DFT results

1. the gas-phase dissociation SiH(OEt)2 → Si(OEt)2 + H: PBE0-D3(BJ)//ωB97X-D3(BJ) (remark: not checked against measurements) bond dissociation energy at 0 K 1.78 eV